Calculated properties

The point defect Sn_Cr in Z phase (NbCrN) (1 out of 8) was studied in PBEsol+DMFT, where its largest screened d-shell local moment in the paramagnetic phase equals 0.341 Bohr magnetons and its largest unscreened (instantaneous) d-shell local moment equals 1.974 Bohr magnetons. Within hybrid DFT (HSE06), Ti5AlPb2 (101) (space group I4/mcm) (4.6 Å thick) is found to have a DOS near E_F (about ±0.2 eV) of 0.656 states/eV per atom.